Formula & Symmetry & Theory & Shear modulus [GPa] & Modulus of elasticity in tension [GPa] \\
\hline
triclinic F$_7$MoNO & P-1, no. 2 & r²SCAN+rVV10 & 11 & 28 \\
orthorhombic Ag$_2$O$_9$Pd$_3$ & Cmmm, no. 65 & DFT (r2SCAN) & 38 & 105 \\
HfZr2Pd & P4mm & DFT (r2SCAN) & 46 & 123 \\
orthorhombic MoN$_4$ReTa$_4$ & Cmmm, no. 65 & DFT (r2SCAN) & 208 & 519 \\
tetragonal Fe$_5$O$_8$ & P4$_3$2$_1$2, no. 96 & r²SCAN+U & 56 & 149 \\
Cu2HgO4 & I41/a & r²SCAN+U & 43 & 118 \\
L12 Co$_3$Pt & - & DFT (r2SCAN) & 100 & 259 \\
orthorhombic HfOSiTe$_3$ & Cmmm, no. 65 & DFT (r2SCAN) & 26 & 66 \\
tetragonal AlTc$_3$W$_2$ & P4/mmm, no. 123 & DFT (r2SCAN) & 145 & 369 \\
VFe5AlSi3 & R3m & DFT (r2SCAN) & 172 & 424 \\
trigonal Cu$_2$Li$_2$LuTe$_4$ & P-3m1, no. 164 & r²SCAN+D4 & 17 & 45 \\
rhombohedral Al$_3$Ga$_3$Zn & R3, no. 146 & DFT (PBEsol) & 10 & 29 \\